Calculated properties

We ran HSE06 on orthorhombic intermetallic RuGa2 (Fddd) (at p = 1.5 GPa) (remark: without LO-TO splitting) and found that its ω_max(Γ) is 300 1/cm.